BCo6Pd2 (P4/mmm) was studied in r2SCAN, where its largest atomic moment equals 2.19 μB, its magnetisation equals 1.25 T, its size of the spin polarisation at Fermi level equals 58 % and its lead of parallel spins over the best other order equals 11 meV per magnetic atom. Within r2SCAN+rVV10, O5PtSe (P-1) is found to have a net moment of 0.0 μB/atom.